DFT results

We ran MACE-MPA-0 (machine-learned potential) on Sr2PdAg in P21/m and found that its lowest zone-center optical phonon frequency (negative if imaginary) is 50.29 1/cm.

When Nb1 Rh3 in #194 is calculated with DFT (r2SCAN), the incompressibility is 273 GPa.

We ran r2SCAN+rVV10 on hafnium mononitride (HfN) in #194 (remark: doubtful) and found that its average vF is 5.123 10⁵ m/s.

We ran rVV10 on As1 F1 O1 in #9 (under 2 GPa pressure) and found that its atomic volume is 14.9 Å³ per atom.